Q: What does r²SCAN+rVV10 give for a 2-atom Au nanocluster on the Si(100)-(2×1) surface whose dimer atoms are each terminated by one H (lowest form found, including any reaction with the surface) (remark: it reacts with the surface, and a lower structure may well be missing)?
A: The min. d(Au–Au), intracluster is 2.66 angstrom, the shortest adsorbate–H(surface) distance is 1.64 angstrom, the qB(cluster) is -0.57 e, the net spin magnetisation of the cluster by Hirshfeld partitioning is 0.0 Bohr magnetons and the adhesion energy relative to the free cluster frozen in its supported geometry (positive = bound) is 3.27 eV.

Task: estimate the r²SCAN+rVV10 result for Au_5 cluster on the clean TaC(100) surface (lowest heaped or upright form).
Answer: min. d(Au–Au), intracluster 2.63 angstrom, shortest adsorbate–C(surface) distance 2.29 angstrom, qB(cluster) -1.09 e, net spin magnetisation of the cluster by Hirshfeld partitioning 0.0 Bohr magnetons and adhesion energy relative to the free cluster frozen in its supported geometry (positive = bound) 8.44 eV

Task: estimate the PBEsol result for an adsorbed gold cluster of 5 atoms on the clean Ti-terminated TiN(111) surface (lowest heaped or upright form) (remark: the slab's magnetism may be an artefact).
Answer: min. d(Au–Au), intracluster 2.76 angstrom, shortest adsorbate–Ti(surface) distance 2.61 angstrom, qB(cluster) -3.21 e, net spin magnetisation of the cluster by Hirshfeld partitioning 0.0 Bohr magnetons and adhesion energy relative to the free cluster frozen in its supported geometry (positive = bound) 13.88 eV

Task: estimate the r²SCAN+rVV10 result for a 3-atom Au cluster on bare AlN(10-10) (lowest flat-lying form).
Answer: min. d(Au–Au), intracluster 2.58 angstrom, shortest adsorbate–N(surface) distance 2.13 angstrom, qB(cluster) -0.96 e, net spin magnetisation of the cluster by Hirshfeld partitioning 0.6 Bohr magnetons and adhesion energy relative to the free cluster frozen in its supported geometry (positive = bound) 5.86 eV

Task: estimate the PBEsol result for Au ad-cluster of 5 atoms on Rh(111) (lowest heaped or upright form).
Answer: min. d(Au–Au), intracluster 2.72 angstrom, shortest adsorbate–Rh(surface) distance 2.66 angstrom, qB(cluster) -0.47 e, net spin magnetisation of the cluster by Hirshfeld partitioning 0.0 Bohr magnetons and adhesion energy relative to the free cluster frozen in its supported geometry (positive = bound) 9.21 eV

Task: estimate the r²SCAN+rVV10 result for Au ad-cluster of 5 atoms on Pt(111) (lowest flat-lying form) (remark: the program warned about an electronic state).
Answer: min. d(Au–Au), intracluster 2.76 angstrom, shortest adsorbate–Pt(surface) distance 2.69 angstrom, qB(cluster) 0.02 e, net spin magnetisation of the cluster by Hirshfeld partitioning 0.0 Bohr magnetons and adhesion energy relative to the free cluster frozen in its supported geometry (positive = bound) 9.14 eV

Q: What does PBEsol give for Au_6/c-TaN(100) (clean surface, distorted cubic substrate) (lowest heaped or upright form) (remark: the thin slab's layers came apart, and that gain counts as binding; a soft, vacancy-free slab, unlike the real crystal)?
A: The min. d(Au–Au), intracluster is 2.76 angstrom, the shortest adsorbate–Ta(surface) distance is 2.60 angstrom, the qB(cluster) is -2.34 e, the net spin magnetisation of the cluster by Hirshfeld partitioning is 0.0 Bohr magnetons and the adhesion energy relative to the free cluster frozen in its supported geometry (positive = bound) is 9.04 eV.

Q: What does r²SCAN+rVV10 give for Au ad-cluster of 3 atoms on W(110) (lowest flat-lying form)?
A: The min. d(Au–Au), intracluster is 2.94 angstrom, the shortest adsorbate–W(surface) distance is 2.66 angstrom, the qB(cluster) is -1.51 e, the net spin magnetisation of the cluster by Hirshfeld partitioning is 0.0 Bohr magnetons and the adhesion energy relative to the free cluster frozen in its supported geometry (positive = bound) is 9.53 eV.

Q: What does r²SCAN+rVV10 give for a 3-atom Au cluster on monolayer h-BN (lowest flat-lying form) (remark: the flat form may be barely stable, or a saddle; the flat form isn't level)?
A: The min. d(Au–Au), intracluster is 2.54 angstrom, the shortest adsorbate–B(surface) distance is 2.57 angstrom, the qB(cluster) is -0.09 e, the net spin magnetisation of the cluster by Hirshfeld partitioning is 0.8 Bohr magnetons and the adhesion energy relative to the free cluster frozen in its supported geometry (positive = bound) is 0.90 eV.

Q: What does r²SCAN+rVV10 give for Au ad-cluster of 2 atoms on Ag(111) (lowest flat-lying form)?
A: The min. d(Au–Au), intracluster is 2.77 angstrom, the shortest adsorbate–Ag(surface) distance is 2.71 angstrom, the qB(cluster) is -0.52 e, the net spin magnetisation of the cluster by Hirshfeld partitioning is 0.0 Bohr magnetons and the adhesion energy relative to the free cluster frozen in its supported geometry (positive = bound) is 4.23 eV.

Task: estimate the r²SCAN+rVV10 result for Au_2 cluster on the clean TiC(100) surface (lowest flat-lying form).
Answer: min. d(Au–Au), intracluster 2.70 angstrom, shortest adsorbate–C(surface) distance 2.22 angstrom, qB(cluster) -0.40 e, net spin magnetisation of the cluster by Hirshfeld partitioning 0.0 Bohr magnetons and adhesion energy relative to the free cluster frozen in its supported geometry (positive = bound) 3.28 eV

Task: estimate the r²SCAN+rVV10 result for Au_2 cluster on the clean ZrN(100) surface (lowest flat-lying form).
Answer: min. d(Au–Au), intracluster 2.89 angstrom, shortest adsorbate–Zr(surface) distance 2.90 angstrom, qB(cluster) -1.34 e, net spin magnetisation of the cluster by Hirshfeld partitioning 0.0 Bohr magnetons and adhesion energy relative to the free cluster frozen in its supported geometry (positive = bound) 5.26 eV